[r²SCAN] rhombohedral Cl6 Hg1 Na2 Pb1 (R3, rhombohedral), +0.75% axial strain in the [1-100] direction: ε(0) = 12
[r2SCAN+D3(BJ)] orthorhombic Al1 As2 Ga3 P2 (Pmm2, orthorhombic), under 1.5 GPa: ε(0) = 11
[GGA-PBEsol] LiAgGa2S4 (I-4), on the lattice of LiAgGa2Se4: ε(0) = 11
[r²SCAN] rhombohedral Cs5 Cu1 Sb2 (R-3m, rhombohedral): ε(0) = 14
[r2SCAN+D3(BJ)] orthorhombic As1 P1 Si1 Sr1 (I2_12_12_1, orthorhombic): ε(0) = 16
[r2SCAN+D3(BJ)] SrBi2ZrO6 (R3), at 4 GPa: ε(0) = 34
[r²SCAN] MgCdZn2Te4 (Cm): ε(0) = 10
[r²SCAN] trigonal F6 Sr1 Zn2 (P-31m, trigonal), -2% axial strain in the [1-100] direction: ε(0) = 7